Simulation summary

Compound; Symmetry; System; Method; Remark; Result
Hf4 S2 Se8 Zr1; P3m1, #156; tantalum substitutional on hafnium (TaHf) (site 4 of 4), on 1 of 12 sublattice sites; r2SCAN+rVV10; doubtful: the moment doesn't fit the electron count, so bands are partly filled on this k-mesh; "net μ_spin per cell 0.584 μB; largest local spin magnetic moment μ_spin 0.255 μB"
chromium mononitride; I4/m, #87; cobalt substitutional on chromium (CoCr), on 1 of 12 sublattice sites; SG4; -; electronic DOS in a window of about ±0.4 eV centered on the Fermi energy 0.685 states/eV per atom
Al1 P1 Si1; P3m1, #156; gallium substitutional on aluminum (GaAl) (next to 3 P and 1 Si), on 1 of 18 sublattice sites; LDA; doubtful: it includes the strain energy of another functional's geometry; ΔE_sub 0.28 eV
Ge2 Hf1 O8 Sn1; Imm2, #44; -; r²SCAN; -; cell volume per atom 10.9 A^3/atom
Mo1 O10 Ti1 V2; P4, #75; neutral vacancy on the vanadium sublattice (v_V), supercell of 28 atoms; TM; doubtful: differences from other cells or methods may come from unequal k-meshes, smearings or other settings; largest local spin magnetic moment μ_spin 0.452 μB
Se1 Sn1 Te1; C2/m, #12; (100) facet, t_film = 5.8 Å; rMGGAC; -; E_vac − E_VBM 5.72 eV
Ta3W2Mo; P4/mmm; -; r²SCAN; -; "cell parameter a 3.225 angstrom; lattice constant c 9.683 angstrom; D_calc 16.59 g/cm^3; mean nearest-neighbour (NN) spacing 2.791 angstrom; average distance from Ta to its 8 nearest neighbors 2.794 angstrom"
La2Ti2SiO9; C2/m; Hf substituting for La (19-fold site), 1 in 4; HSE06; -; "calculated largest energy gap near the Fermi level 3.509 eV; calculated HOMO-LUMO gap 0.000 eV"
C3 O2 Zr6; C2/m, #12; -; HSE06; doubtful: it includes the strain energy of another functional's geometry; formation energy from the elements -1.66 eV/atom
corundum-type V2O3; R-3c; Br substituting for O, 1 in 24; TM; -; "electronic DOS in a window of about ±0.4 eV centered on the Fermi energy 0.558 states/eV per atom; near-EF spin polarization 74.16 %; net μ_spin per cell 32.97 μB; largest local spin magnetic moment μ_spin 1.971 μB"
Al2 Au5 Zn2; C2/m, #12; -; HSE06; -; calculated bandgap 0.00 eV
Cd1 O2 Zn1; R3m, #160; nitrogen substitutional on oxygen (NO) (next to 3 Cd and 1 Zn), on 1 of 16 sublattice sites; HSE06; doubtful: the moment doesn't fit the electron count, so bands are partly filled on this k-mesh; "calculated largest energy gap near the Fermi level 0.379 eV; calculated HOMO-LUMO gap 0.000 eV; net μ_spin per cell 1.25 μB; largest local spin magnetic moment μ_spin 0.779 μB"
Nb7 Ni1 Zr1; Imm2, #44; -; HSE06; -; calculated bandgap 0.00 eV
NbIrNi4; F-43m; neutral Ni-on-Ir antisite, 24-atom cell, from the pure elements; PBEsol; -; ΔEf 0.51 eV
Au1 Cu1 Ni2; I-4m2, #119; -; EAM (force field); -; "elastic stiffness constant C44 61.60 GPa; Poisson's ratio (Voigt–Reuss–Hill average) 0.360; vL (polycrystal) 3.723 km s⁻¹; S-wave velocity of the polycrystalline material 1.742 km s⁻¹; Debye temperature from elastic wave velocities 250.9 K"
S6 Ti1 Zr2; P-3m1, #164; neutral vacancy on the titanium sublattice (VTi), supercell of 36 atoms; r²SCAN; doubtful: the moment doesn't fit the electron count, so bands are partly filled on this k-mesh; "net μ_spin per cell 0.667 μB; largest local spin magnetic moment μ_spin 0.127 μB"